First-principles data

Within Boltzmann equation in r²SCAN, IrY₆O₁₂ in R3̄, no. 148 (remark: without scattering by spins) is found to have a ratio of the best direction's lattice thermal conductivity to the worst's at 300 K by the Boltzmann equation in r2SCAN of 1.26, a lattice thermal conductivity in its worst direction at 300 K by the Boltzmann equation in r2SCAN of 5.03 W/(m K) and a mean lattice thermal conductivity in r2SCAN at 300 K of 5.47 W/(m K).

Cs4FeGa3S8 in P1 was studied in Boltzmann equation in r²SCAN (remark: without scattering by spins), where its ratio of the best direction's lattice thermal conductivity to the worst's at 300 K by the Boltzmann equation in r2SCAN equals 6.44, its lattice thermal conductivity in its worst direction at 300 K by the Boltzmann equation in r2SCAN equals 0.47 W/(m K) and its mean lattice thermal conductivity in r2SCAN at 300 K equals 1.31 W/(m K).

Within Boltzmann equation in r²SCAN, Cd₃Se₂S in Cc, no. 9 is found to have a ratio of the best direction's lattice thermal conductivity to the worst's at 300 K by the Boltzmann equation in r2SCAN of 1.14, a lattice thermal conductivity in its worst direction at 300 K by the Boltzmann equation in r2SCAN of 6.24 W/(m K), a mean width of the phonons, as a share of their frequency, at 300 K by the Boltzmann equation in r2SCAN of 2.55 % and a mean lattice thermal conductivity in r2SCAN at 300 K of 6.7 W/(m K).

V₈O in P4₂/mnm, no. 136 was studied in Boltzmann equation in r²SCAN (remark: without scattering by electrons; metallic, and in good metals electrons carry most of the heat; the lattice part leaves out scattering by electrons, so may be too high), where its ratio of the best direction's lattice thermal conductivity to the worst's at 300 K by the Boltzmann equation in r2SCAN equals 1.97, its lattice thermal conductivity in r2SCAN at 300 K in the worst direction equals 29.22 W/(m K) and its mean lattice thermal conductivity at 300 K by the Boltzmann equation in r2SCAN equals 38.68 W/(m K).

Within Boltzmann equation in r²SCAN, MoHfN₂ in Pnma, no. 62 (remark: without scattering by electrons; metallic, and in good metals electrons carry most of the heat; the lattice part leaves out scattering by electrons, so may be too high) is found to have a ratio of the best direction's lattice thermal conductivity to the worst's at 300 K by the Boltzmann equation in r2SCAN of 2.31, a lattice thermal conductivity in its worst direction at 300 K by the Boltzmann equation in r2SCAN of 9.59 W/(m K) and a mean lattice thermal conductivity in r2SCAN at 300 K of 13.84 W/(m K).

RuAs₄ in C2/m, no. 12 was studied in Boltzmann equation in r²SCAN (remark: without scattering by electrons), where its ratio of the best direction's lattice thermal conductivity to the worst's at 300 K by the Boltzmann equation in r2SCAN equals 1.54, its lattice thermal conductivity in its worst direction at 300 K by the Boltzmann equation in r2SCAN equals 19.24 W/(m K) and its mean lattice thermal conductivity in r2SCAN at 300 K equals 24.9 W/(m K).

In2SnSe in I-42d was studied in Boltzmann equation in r²SCAN+rVV10 (remark: without scattering by electrons), where its ratio of the best direction's lattice thermal conductivity to the worst's at 300 K by the Boltzmann equation in r2SCAN equals 1.10, its lattice thermal conductivity in its worst direction at 300 K by the Boltzmann equation in r2SCAN equals 3.72 W/(m K), its mean lattice thermal conductivity at 300 K by the Boltzmann equation in r2SCAN equals 3.95 W/(m K) and its mean lattice thermal conductivity in r2SCAN with dispersion forces at 300 K in grains of 20 nm equals 1.2 W/(m K).

Mg2HgS3 in Fdd2 was studied in Boltzmann equation in r²SCAN, where its ratio of the best direction's lattice thermal conductivity to the worst's at 300 K by the Boltzmann equation in r2SCAN equals 1.05, its lattice thermal conductivity in its worst direction at 300 K by the Boltzmann equation in r2SCAN equals 1.71 W/(m K), its mean width of the phonons, as a share of their frequency, at 300 K by the Boltzmann equation in r2SCAN equals 2.40 % and its mean lattice thermal conductivity in r2SCAN at 300 K equals 1.8 W/(m K).

AgY₅Te₄ in I4/m, no. 87 was studied in Boltzmann equation in r²SCAN (remark: without scattering by electrons; metallic, and in good metals electrons carry most of the heat; the lattice part leaves out scattering by electrons, so may be too high), where its ratio of the best direction's lattice thermal conductivity to the worst's at 300 K by the Boltzmann equation in r2SCAN equals 1.38, its lattice thermal conductivity in its worst direction at 300 K by the Boltzmann equation in r2SCAN equals 10.78 W/(m K) and its mean lattice thermal conductivity in r2SCAN at 300 K equals 12.1 W/(m K).

GeSe₂ (germanium diselenide) in Fd3̄m, no. 227 was studied in Boltzmann equation in r²SCAN (remark: without scattering by electrons), where its ratio of the best direction's lattice thermal conductivity to the worst's at 300 K by the Boltzmann equation in r2SCAN equals 1.00, its lattice thermal conductivity in its worst direction at 300 K by the Boltzmann equation in r2SCAN equals 2.26 W/(m K) and its mean lattice thermal conductivity at 300 K by the Boltzmann equation in r2SCAN equals 2.26 W/(m K).

CrPSe₃ in C2/m, no. 12 was studied in Boltzmann equation in r²SCAN+rVV10 (remark: without scattering by spins), where its ratio of the best direction's lattice thermal conductivity to the worst's at 300 K by the Boltzmann equation in r2SCAN equals 4.55, its lattice thermal conductivity in r2SCAN with dispersion forces at 300 K in the worst direction equals 0.84 W/(m K) and its mean lattice thermal conductivity at 300 K by the Boltzmann equation in r2SCAN equals 2.82 W/(m K).

MnMgTe₂ in P4̄m2, no. 115 was studied in Boltzmann equation in r²SCAN (remark: without scattering by spins), where its ratio of the best direction's lattice thermal conductivity to the worst's at 300 K by the Boltzmann equation in r2SCAN equals 1.08, its lattice thermal conductivity in its worst direction at 300 K by the Boltzmann equation in r2SCAN equals 12.20 W/(m K) and its mean lattice thermal conductivity in r2SCAN at 300 K equals 12.5 W/(m K).

Sc2SiSe in Cmcm was studied in Boltzmann equation in r²SCAN (remark: without scattering by electrons; metallic, and in good metals electrons carry most of the heat; the lattice part leaves out scattering by electrons, so may be too high), where its ratio of the best direction's lattice thermal conductivity to the worst's at 300 K by the Boltzmann equation in r2SCAN equals 3.45, its lattice thermal conductivity in its worst direction at 300 K by the Boltzmann equation in r2SCAN equals 5.54 W/(m K) and its mean lattice thermal conductivity at 300 K by the Boltzmann equation in r2SCAN equals 14.28 W/(m K).

Within Boltzmann equation in r²SCAN, Li2PdO3 in C2/m is found to have a ratio of the best direction's lattice thermal conductivity to the worst's at 300 K by the Boltzmann equation in r2SCAN of 1.79, a lattice thermal conductivity in its worst direction at 300 K by the Boltzmann equation in r2SCAN of 4.19 W/(m K), a mean width of the phonons, as a share of their frequency, at 300 K by the Boltzmann equation in r2SCAN of 3.67 %, a mean lattice thermal conductivity at 300 K by the Boltzmann equation in r2SCAN of 6.09 W/(m K) and a mean lattice thermal conductivity in r2SCAN at 300 K in grains of 20 nm of 3.16 W/(m K).

Within Boltzmann equation in r²SCAN, PbNd₂O in P4/nmm, no. 129 (remark: without scattering by electrons; metallic, and in good metals electrons carry most of the heat; the lattice part leaves out scattering by electrons, so may be too high) is found to have a ratio of the best direction's lattice thermal conductivity to the worst's at 300 K by the Boltzmann equation in r2SCAN of 2.74, a lattice thermal conductivity in its worst direction at 300 K by the Boltzmann equation in r2SCAN of 4.01 W/(m K), a mean lattice thermal conductivity at 300 K by the Boltzmann equation in r2SCAN of 8.66 W/(m K) and a mean lattice thermal conductivity in r2SCAN at 300 K in grains of 20 nm of 3.51 W/(m K).

Within Boltzmann equation in r²SCAN, V₂MnO₅ in Cmcm, no. 63 (remark: without scattering by spins) is found to have a ratio of the best direction's lattice thermal conductivity to the worst's at 300 K by the Boltzmann equation in r2SCAN of 1.06, a lattice thermal conductivity in its worst direction at 300 K by the Boltzmann equation in r2SCAN of 9.23 W/(m K) and a mean lattice thermal conductivity at 300 K by the Boltzmann equation in r2SCAN of 9.47 W/(m K).

Within Boltzmann equation in r²SCAN, kesterite copper zinc germanium sulfide in I4̄, no. 82 is found to have a ratio of the best direction's lattice thermal conductivity to the worst's at 300 K by the Boltzmann equation in r2SCAN of 1.02, a lattice thermal conductivity in its worst direction at 300 K by the Boltzmann equation in r2SCAN of 8.15 W/(m K), a mean width of the phonons, as a share of their frequency, in r2SCAN at 300 K of 2.9 % and a mean lattice thermal conductivity at 300 K by the Boltzmann equation in r2SCAN of 8.24 W/(m K).

Within Boltzmann equation in r²SCAN, spinel cobalt ferrite in Fd3̄m, no. 227 (remark: without scattering by electrons or spins) is found to have a ratio of the best direction's lattice thermal conductivity to the worst's at 300 K by the Boltzmann equation in r2SCAN of 1.00, a lattice thermal conductivity in its worst direction at 300 K by the Boltzmann equation in r2SCAN of 14.85 W/(m K) and a mean lattice thermal conductivity in r2SCAN at 300 K of 14.85 W/(m K). Measurements on CoFe2O4 (Fd-3m) find a thermal conductivity of 6.28 W/(m K) (inverse spinel, 298 K, approximate).

Within Boltzmann equation in r²SCAN, Sc₃SbTe₃ in I4₁32, no. 214 (remark: without scattering by electrons) is found to have a ratio of the best direction's lattice thermal conductivity to the worst's at 300 K by the Boltzmann equation in r2SCAN of 1.00, a lattice thermal conductivity in its worst direction at 300 K by the Boltzmann equation in r2SCAN of 3.83 W/(m K) and a mean lattice thermal conductivity in r2SCAN at 300 K of 3.83 W/(m K).

ordered InSb₀.₈₇₅As₀.₁₂₅ in F4̄3m, no. 216 was studied in Boltzmann equation in r²SCAN (remark: without scattering by electrons; metallic, and in good metals electrons carry most of the heat; the lattice part leaves out scattering by electrons, so may be too high), where its ratio of the best direction's lattice thermal conductivity to the worst's at 300 K by the Boltzmann equation in r2SCAN equals 1.00, its lattice thermal conductivity in its worst direction at 300 K by the Boltzmann equation in r2SCAN equals 12.25 W/(m K), its mean lattice thermal conductivity at 300 K by the Boltzmann equation in r2SCAN equals 12.25 W/(m K) and its mean lattice thermal conductivity in r2SCAN at 300 K in grains of 20 nm equals 2.17 W/(m K).

In₂HgGeAs₄ in I4̄2m, no. 121 was studied in Boltzmann equation in r²SCAN+rVV10 (remark: without scattering by electrons; metallic, and in good metals electrons carry most of the heat; the lattice part leaves out scattering by electrons, so may be too high), where its ratio of the best direction's lattice thermal conductivity to the worst's at 300 K by the Boltzmann equation in r2SCAN equals 1.05, its lattice thermal conductivity in its worst direction at 300 K by the Boltzmann equation in r2SCAN equals 3.40 W/(m K) and its mean lattice thermal conductivity in r2SCAN with dispersion forces at 300 K equals 3.52 W/(m K).

Within Boltzmann equation in r²SCAN, MgZn2Te3 in Cc is found to have a ratio of the best direction's lattice thermal conductivity to the worst's at 300 K by the Boltzmann equation in r2SCAN of 1.10, a lattice thermal conductivity in r2SCAN at 300 K in the worst direction of 11.6 W/(m K), a mean width of the phonons, as a share of their frequency, at 300 K by the Boltzmann equation in r2SCAN of 0.98 % and a mean lattice thermal conductivity at 300 K by the Boltzmann equation in r2SCAN of 12.03 W/(m K).

stannite-type copper zinc germanium selenide was studied in Boltzmann equation in r²SCAN (remark: without scattering by electrons), where its ratio of the best direction's lattice thermal conductivity to the worst's at 300 K by the Boltzmann equation in r2SCAN equals 1.15, its lattice thermal conductivity in its worst direction at 300 K by the Boltzmann equation in r2SCAN equals 6.33 W/(m K) and its mean lattice thermal conductivity at 300 K by the Boltzmann equation in r2SCAN equals 6.96 W/(m K). In the lab, Cu2ZnGeSe4 (phase not stated) shows a thermal conductivity of 3.21 W/(m K) (300 K).

Within Boltzmann equation in r²SCAN, Gd2Mo3O12 in C2/c (remark: without scattering by spins) is found to have a ratio of the best direction's lattice thermal conductivity to the worst's at 300 K by the Boltzmann equation in r2SCAN of 1.19, a lattice thermal conductivity in its worst direction at 300 K by the Boltzmann equation in r2SCAN of 0.88 W/(m K) and a mean lattice thermal conductivity in r2SCAN at 300 K of 0.973 W/(m K).

Mg2SnGeN4 in I-42m was studied in Boltzmann equation in r²SCAN, where its ratio of the best direction's lattice thermal conductivity to the worst's at 300 K by the Boltzmann equation in r2SCAN equals 1.33, its lattice thermal conductivity in its worst direction at 300 K by the Boltzmann equation in r2SCAN equals 45.83 W/(m K), its mean width of the phonons, as a share of their frequency, in r2SCAN at 300 K equals 0.4 % and its mean lattice thermal conductivity at 300 K by the Boltzmann equation in r2SCAN equals 55.97 W/(m K).

Within Boltzmann equation in r²SCAN, ZnBe3Se4 in P-43m is found to have a ratio of the best direction's lattice thermal conductivity to the worst's at 300 K by the Boltzmann equation in r2SCAN of 1.00, a lattice thermal conductivity in its worst direction at 300 K by the Boltzmann equation in r2SCAN of 28.82 W/(m K), a mean width of the phonons, as a share of their frequency, in r2SCAN at 300 K of 0.5 % and a mean lattice thermal conductivity at 300 K by the Boltzmann equation in r2SCAN of 28.82 W/(m K).

Ga₂TeS₂ in I4₁md, no. 109 was studied in Boltzmann equation in r²SCAN, where its ratio of the best direction's lattice thermal conductivity to the worst's at 300 K by the Boltzmann equation in r2SCAN equals 1.05, its lattice thermal conductivity in its worst direction at 300 K by the Boltzmann equation in r2SCAN equals 4.31 W/(m K), its mean width of the phonons, as a share of their frequency, in r2SCAN at 300 K equals 1.1 % and its mean lattice thermal conductivity at 300 K by the Boltzmann equation in r2SCAN equals 4.38 W/(m K).

Within Boltzmann equation in r²SCAN, Zr3PtC in Cmcm (remark: without scattering by electrons; metallic, and in good metals electrons carry most of the heat; the lattice part leaves out scattering by electrons, so may be too high) is found to have a ratio of the best direction's lattice thermal conductivity to the worst's at 300 K by the Boltzmann equation in r2SCAN of 1.63, a lattice thermal conductivity in its worst direction at 300 K by the Boltzmann equation in r2SCAN of 4.25 W/(m K) and a mean lattice thermal conductivity in r2SCAN at 300 K of 5.6 W/(m K).

CdIn4Sb4Se in R3m was studied in Boltzmann equation in r²SCAN+rVV10 (remark: without scattering by electrons), where its ratio of the best direction's lattice thermal conductivity to the worst's at 300 K by the Boltzmann equation in r2SCAN equals 1.12, its lattice thermal conductivity in its worst direction at 300 K by the Boltzmann equation in r2SCAN equals 6.10 W/(m K) and its mean lattice thermal conductivity at 300 K by the Boltzmann equation in r2SCAN equals 6.58 W/(m K).

VS₂Br₂ in P1̄, no. 2 was studied in Boltzmann equation in r²SCAN+rVV10 (remark: without scattering by spins), where its ratio of the best direction's lattice thermal conductivity to the worst's at 300 K by the Boltzmann equation in r2SCAN equals 6.86, its lattice thermal conductivity in its worst direction at 300 K by the Boltzmann equation in r2SCAN equals 0.95 W/(m K) and its mean lattice thermal conductivity in r2SCAN with dispersion forces at 300 K equals 4.1 W/(m K).

Within Boltzmann equation in r²SCAN, Gd₃EuS₄ in Pmmm, no. 47 (remark: without scattering by electrons or spins; metallic, and in good metals electrons carry most of the heat; the lattice part leaves out scattering by electrons, so may be too high) is found to have a ratio of the best direction's lattice thermal conductivity to the worst's at 300 K by the Boltzmann equation in r2SCAN of 1.12, a lattice thermal conductivity in its worst direction at 300 K by the Boltzmann equation in r2SCAN of 53.68 W/(m K) and a mean lattice thermal conductivity in r2SCAN at 300 K of 57.48 W/(m K).

BaIrO4 in P-1 was studied in Boltzmann equation in r²SCAN (remark: without scattering by spins), where its ratio of the best direction's lattice thermal conductivity to the worst's at 300 K by the Boltzmann equation in r2SCAN equals 3.63, its lattice thermal conductivity in its worst direction at 300 K by the Boltzmann equation in r2SCAN equals 1.12 W/(m K) and its mean lattice thermal conductivity in r2SCAN at 300 K equals 2.17 W/(m K).